DFT results

Q: What does transition-state theory on ωB97M-V//r2SCAN+rVV10 give for the reaction [C4H7O2]* + Ru(tmm)(CO)3 → [C4H7O2]Ru(tmm)(CO)2* + CO (Ru(tmm)(CO)3 = tricarbonyl(trimethylenemethane)ruthenium) at a full inhibitor layer of butanoic acid (bound by nPrCOOH + OH* → C4H7O2* + H2O; 3.4 per nm²), less one molecule per cell, on amorphous SiO2 with 4.1 OH per nm² (1.45 nm² cell, gas at 10 Pa) (remark: not checked against measurements; an unconfirmed saddle; one patch of a glass that a learned potential made; the separated products may be too high; the slab has a lower form; with estimated vibrations)?
A: The log10 of the net turnover frequency in s⁻¹ at 150 °C, neglecting competing reactions is -13.6, the log10 of the net turnover frequency in s⁻¹ at 250 °C, neglecting competing reactions is -11.3 and the log10 of the net turnover frequency in s⁻¹ at 350 °C, neglecting competing reactions is -9.7.